DFT results

crystal, symmetry, method, remark, mixing energy relative to KRb3Sr4Bi4 and KRb3Sr4As4 in the I4mm structure [meV/atom]
KRb3Sr4Bi2As2, Imm2, rev-vdW-DF2, doubtful: it includes the strain energy of another functional's geometry, 8.525